Computed values

loss of one H atom from adsorbed SiHI to the surface, forming SiI* and H*, on Si-terminated NiSi2(111) / rev-vdW-DF2 (remark: not checked against measurements) / reaction energy (each species adsorbed separately): -0.21 eV
reaction Ru(Me-amd)(CO)2* → Ru(Me-amd)(CO)* + CO* on Ru(10-11), Me-amd: N,N'-dimethylacetamidinate / optB88-vdW//rev-vdW-DF2 (remark: this method puts whole depositions too far uphill; close to its periodic image, so may depend on the cell's size) / reaction energy (each species adsorbed separately): -0.16 eV
reaction cyclo[C(CH3)CH2CH2CHCH]* → MeCpH* + H* on Pt(111), MeCpH: 1-methylcyclopentadiene / rev-vdW-DF2 (remark: not checked against measurements) / reaction energy (each species adsorbed separately): -0.27 eV
β-Si3N4(0001) with 6.0 OH and 6.0 NH per nm², carrying the product of Ru(dmbd)(CO)3 → Ru(dmbd)(CO)2* + CO, reaction Ru(dmbd)(CO)2* + H2 → RuH(CO)2(dmbd·H)*, surface cell area 1.50 nm² / ωB97M-V//r2SCAN+rVV10 (remark: not checked against measurements; the slab has a lower form) / reaction energy (from the separated reactants to the adsorbed products, with the surface annealed): -0.69 eV
reaction Ti(N(CH3)2)Cl* → Ti(N(CH3)2)* + Cl* on Al-terminated γ-TiAl(110) / r2SCAN+rVV10//rev-vdW-DF2 (remark: this method puts whole depositions too far uphill; the energy of spin polarization is rev-vdW-DF2's; the slab's lower magnetic state isn't used) / reaction energy (each species adsorbed separately): 1.08 eV
the reaction CH3CC* + O* → CH2CC* + OH* on Mo(321) / rev-vdW-DF2 (remark: not checked against measurements) / reaction energy (each species adsorbed separately): 0.57 eV
CHOH* → CH* + OH* on Al-terminated θ-CuAl2(001) / rev-vdW-DF2 (remark: not checked against measurements) / reaction energy (each species adsorbed separately): -1.66 eV
dissociation of adsorbed COOH into adsorbed COH and O on W(110) / optB88-vdW//rev-vdW-DF2 (remark: not checked against measurements) / reaction energy (each species adsorbed separately): -1.67 eV
reaction MoH2(Cp)* → MoH2* + (Cp)* on Si-terminated tetragonal MoSi2(112) / optB88-vdW//rev-vdW-DF2 (remark: this method puts whole depositions too far uphill; the surface itself rearranges) / reaction energy (each species adsorbed separately): 0.56 eV
SiCl2F* → SiCl2* + F* step on the Ni-terminated δ-Ni2Si(100) slab (axes b < a < c) / optB88-vdW//rev-vdW-DF2 (remark: not checked against measurements) / reaction energy (each species adsorbed separately): 0.69 eV
clean TiC(100), etch step NF3(g) → F (on 1 Ti) + NF2 (on 1 Ti) (NF3 breaking its N-F bond), 1.21 nm² supercell / RPBE//r2SCAN+rVV10 (remark: not checked against measurements; the path was followed in a higher electronic state) / reaction energy (from the separated reactants to the product): -1.33 eV
surface decomposition of WO2Cl2* to WO2Cl* + Cl* on the Si termination of tetragonal-phase WSi2(112) / r2SCAN+rVV10//rev-vdW-DF2 (remark: this method puts whole depositions too far uphill) / reaction energy (each species adsorbed separately): -1.03 eV